Simulation summary

r2SCAN+rVV10 gives Ti-substituted Pca2₁ Hf0.5Zr0.5O2, 12.5% of cation sites ((111) film at 0% biaxial strain, one quasi-random Hf14Zr14Ti4O64 cell, uniform polarization reversal with the polar and spacer layers swapping roles) (remark: not checked against measurements) a relative energy of the reversed state (initial state = 0, dopants not redistributed) of 0.1 meV per formula unit, a half the switched polarization along c of 52.5 μC cm⁻² and an out-of-plane Ps of 30.6 μC cm⁻². r2SCAN gives wurtzite AlN with Sr on 12.5% of the cation sites and Hf on 12.5% of the cation sites (stress-free, one quasi-random Al36Sr6Hf6N48 cell, uniform polarization reversal through the layered hexagonal structure) (remark: not checked against measurements) a relative energy of the reversed state (initial state = 0, dopants not redistributed) of -13.9 meV per formula unit and a half the switched polarization along c of 118.0 μC cm⁻². LDA predicts that Ce-substituted Pca2₁ ZrO2, 6.25% of cation sites ((001) film at +3% biaxial strain, one quasi-random Zr30Ce2O64 cell, uniform polarization reversal through the tetragonal structure) (remark: not checked against measurements; the tetragonal structure is no minimum here, so the path may pass by others) has a relative energy of the reversed state (initial state = 0, dopants not redistributed) of 2.5 meV per formula unit and a half the switched polarization along c of 43.7 μC cm⁻². r2SCAN+rVV10 gives Sn-substituted Pca2₁ Hf0.5Zr0.5O2, 6.25% of cation sites ((001) film at +2% biaxial strain, one quasi-random Hf15Zr15Sn2O64 cell, uniform polarization reversal through the tetragonal structure) (remark: not checked against measurements; the tetragonal structure is no minimum here, so the path may pass by others) a relative energy of the reversed state (initial state = 0, dopants not redistributed) of 2.2 meV per formula unit and a half the switched polarization along c of 42.6 μC cm⁻². r2SCAN gives polar orthorhombic HfO2 (space group 29) with cation-site La at 6.25% and compensating O vacancies on 1.56% of the O sublattice ((111) film at 0% biaxial strain, one quasi-random Hf30La2O63 cell, uniform polarization reversal with the polar and spacer layers swapping roles) (remark: not checked against measurements) a relative energy of the reversed state (initial state = 0, dopants not redistributed) of 28.2 meV per formula unit and a half the switched polarization along c of 44.9 μC cm⁻². LDA gives polar orthorhombic (Pca21) HfO2 with Gd on 6.25% of the cation sites and F on 3.12% of the anion sites (stress-free, one quasi-random Hf30Gd2O62F2 cell, uniform polarization reversal with the polar and spacer layers swapping roles) (remark: not checked against measurements) a relative energy of the reversed state (initial state = 0, dopants not redistributed) of 32.8 meV per formula unit and a half the switched polarization along c of 53.1 μC cm⁻². PBEsol predicts that polar orthorhombic (Pca21) Hf0.5Zr0.5O2 with Be on 3.12% of the cation sites and compensating vacancies on 1.56% of the O sites ((111) film at +2% biaxial strain, one quasi-random Zr16Hf15BeO63 cell, uniform polarization reversal with the polar and spacer layers swapping roles) (remark: not checked against measurements) has a relative energy of the reversed state (initial state = 0, dopants not redistributed) of 0.8 meV per formula unit and a half the switched polarization along c of 42.4 μC cm⁻².